[BLYP] GeSi7C7Sn [No. 25], neutral C self-interstitial, 32-atom host supercell: near-Fermi-level density of states (DOS, window half-width ≈ 0.4 eV) = 0.197 states/eV per atom
[PBEsol] Hf4RuRh3(1 0 0) [No. 139], slab thickness = 9.0 Å: near-Fermi-level density of states (DOS, window half-width ≈ 0.2 eV) = 0.583 states/eV per atom
[HSE06] CdHgSSe [No. 6], Mg dopant on a Cd site (site 1 of 2), 1 in every 8 substituted (remark: doubtful: it includes the strain energy of another functional's geometry): substitution energy E_sub = -1.41 eV
[r2SCAN+rVV10] Ba3MnSn2O9 [No. 164], neutral Sn-site vacancy, 30 atoms per supercell, pure elements as reference: ΔEf = 9.55 eV
[HSE06] Zr3RhCo2Ga3, (10-10) film, about 12 Å thick (on the ordered crystal's own axes), with Mn for the outermost Co (remark: doubtful: the result may owe much to the strain of another method's geometry): net spin moment = 0.22 Bohr magnetons per atom
[r2SCAN+rVV10] orthorhombic CaZrO3 [Pnma], (001) surface, 11.1 Å film: surface energy per unit area = 1.50 J m⁻²
[HSE06+D3(BJ)] Zr5P2Se4 [No. 12], neutral Se-site vacancy (6-fold site), 33 atoms per supercell, pure elements as reference (remark: doubtful: it includes the strain energy of another functional's geometry): ΔEf = 5.27 eV
[HSE06] ZrPtSi2(0 0 1) [No. 63], slab thickness = 7.8 Å: near-Fermi-level density of states (DOS, window half-width ≈ 0.2 eV) = 0.406 states/eV per atom